transition-state theory on ωB97M-V//r2SCAN+rVV10 predicts that the reaction O-Hf(NEt2)3* → O-HfH(NEt2)2* + EtN=CHMe (β-hydride elimination; following O-H* + Hf(NEt2)4 → O-Hf(NEt2)3* + HNEt2; the grafted Hf is bonded to one O and one OH of the surface) on SiO2(101) surface (α-cristobalite) bearing 4.9 OH/nm² as single silanols (cell cross-section 1.63 nm² parallel to the surface) (remark: not checked against measurements; the products lie above the transition state) has a log10 of the rate constant of crossing the barrier in s⁻¹ (100 °C) of -12.8, a log10 of the rate constant of crossing the barrier in s⁻¹ (200 °C) of -7.4, a log10 of the rate constant of crossing the barrier in s⁻¹ (300 °C) of -3.9 and a log10 of the rate constant of crossing the barrier in s⁻¹ (400 °C) of -1.4.
CCSD(T)//ωB97X-D3(BJ) predicts that the gas-phase dissociative ionization e⁻ + AlHEt2 → AlEt2⁺ + H + 2 e⁻ (remark: not checked against measurements) has a thermochemical threshold energy at 0 K of 9.68 eV.
optB88-vdW//rev-vdW-DF2 predicts that CF4(ads) on Ir(111) (remark: the same calculation in rev-vdW-DF2 missed its lab check) has an adsorption energy (negative if bound) of -0.23 eV and a formation energy (against HF(g), CH4(g) and H2(g)) of 2.23 eV.
r2SCAN meta-GGA predicts that a vacancy–Si defect pair (V_As–Si_Ga) in zinc-blende gallium arsenide in F-43m (N↑ − N↓ equivalent to 1 μB at q = +1 and 0 μB at q = 0) (remark: one charge is never the lowest (negative U); such values missed their lab check) has a relaxation energy (charge +1, from the geometry of charge 0) of 0.21 eV, a Huang Rhys factor (charge +1, from the geometry of charge 0) of 13, an effective phonon energy (charge +1, along the +1/0 configuration coordinate) of 15 meV, a relaxation energy (charge 0, from the geometry of charge +1) of 0.28 eV, a Huang Rhys factor (charge 0, from the geometry of charge +1) of 15 and an effective phonon energy (charge 0, along the +1/0 configuration coordinate) of 18 meV.
r2SCAN with a full core hole gives an O atom (neighbours Zn at 1.87 Å (which has 3 O), Zn at 2.06 Å (5 O), In at 2.09 Å (5 O), Zn at 2.13 Å (5 O); 2.45 Å from the defect) at an O vacancy (charge +2; the missing O was bonded to 1 In and 3 Zn; nearest metals Zn at 2.0 Å, Zn at 2.3 Å, In at 2.6 Å, Zn at 2.7 Å and Zn at 3.3 Å) in a-InZnO (In:Zn = 1:3) (1 eV smearing, energy calibration from the experimental ZnO peak position) (remark: such values missed their lab check; a learned potential made the glass) an onset of the O K-edge absorption (where the cross-section reaches 0.25 Mb) of 531.66 eV, a centroid of the O K-edge absorption (over 528 to 548 eV) of 538.76 eV, a peak energy of the O K-edge absorption (1st of 3 peaks) of 533.5 eV, a peak energy of the O K-edge absorption (2nd of 3 peaks) of 541.4 eV and a peak energy of the O K-edge absorption (3rd of 3 peaks) of 546.1 eV.
r2SCAN+rVV10 predicts that Ru(0001) slab, initially bare, with F surface coverage of 11.9 atoms per square nanometre (simulation cell with a 0.76 nm² cross-section parallel to the surface) (remark: from a provisional projection) has a mean ICOHP of the intact back bonds to Ru before the modification (surface Ru bonded to 2 F of the added atoms) of -1.57 eV and a mean ICOHP of the intact back bonds to Ru after the modification (surface Ru bonded to 2 F of the added atoms) of -1.42 eV.
LAK on r2SCAN geometries predicts that an O atom (bonded to 3 In; 3.23 Å from the defect) at an O vacancy holding one H (charge -1; as H on metal; the missing O was bonded to 3 In and 1 Ga; nearest metals In at 1.7 Å, Ga at 2.2 Å, In at 2.2 Å, Ga at 2.5 Å and Ga at 3.5 Å) in a-InGaO (In:Ga = 2:1) (remark: such values missed their lab check; a learned potential made the glass; metals trap two of the electrons, and in HSE06 such forms are almost never as stable as charge +1) has a quadrupole coupling C_Q of ¹⁷O of 4.60 MHz.
scalar-relativistic ωB97M-V gives an isolated pair of neutral Be and Na atoms (lowest electronic state found, relative to the separate atoms) (remark: not checked against measurements) an interaction energy (0.6 Å apart) of 91.76 eV, an interaction energy (0.7 Å apart) of 54.86 eV, an interaction energy (0.8 Å apart) of 34.29 eV, an interaction energy (0.9 Å apart) of 22.64 eV, an interaction energy (1 Å apart) of 15.82 eV and an interaction energy (1.1 Å apart) of 11.65 eV.